With r2SCAN+rVV10//rev-vdW-DF2, we obtain for the reaction NH3* + Cl* → NH2* + HCl* on Mo(321) (remark: not checked against measurements) a reaction energy (each species adsorbed separately) of 1.53 eV.

Calculations on the reaction Al-O + CH3OH → Al-OCH3 + H-O of one molecule with one Al-O bond in non-crystalline Al2O3 (local geometry of one site picked for a low-energy final state: 1.72 Å bond from the attacked Al (4 O ligands) to the leaving O (bound to 3 Al, angles to the bond 127° and 148°)) with rev-vdW-DF2 on r2SCAN+rVV10 geometries (remark: the same calculation in r2SCAN+rVV10 missed its lab check on reaction energies; a learned potential made the glass; other bonds change too; the search is unsure in glasses with a metal; the molecule falls apart with no barrier; the attacked bond doesn't fully break) yield a reaction energy (from the free gas and the empty glass, negative if favourable) of 0.42 eV.